Simulation summary

At the ωB97X-D3(BJ) level, gaseous MoCl5(thf)⁻ (triplet, anion of: pentachloro(tetrahydrofuran)molybdenum) shows a Hirshfeld charge on the Mo atom of 0.53 e, a least positive Hirshfeld charge on one Cl atom of -0.37 e, a most positive Hirshfeld charge on one Cl atom of -0.25 e, a Hirshfeld charge on the tetrahydrofuran ligand of 0.07 e, a Hirshfeld spin population on the Mo atom of 1.63 and a lowest Hirshfeld spin population on one Cl atom of 0.04.